hexagonal Ru (P6₃/mmc), pair of substitutional molybdenum (replacing ruthenium) and interstitial hydrogen atoms, 96-site supercell by PBEsol on rescaled r²SCAN geometries (remark: not checked against measurements; only an order of magnitude, with no vibrational entropy) → log10 of the equilibrium pairing constant (the pairs' concentration over the product of the lone atoms', all per host atom, in dilute solution at 100 °C) 1.7, log10 of the equilibrium pairing constant (the pairs' concentration over the product of the lone atoms', all per host atom, in dilute solution at 400 °C) 1.6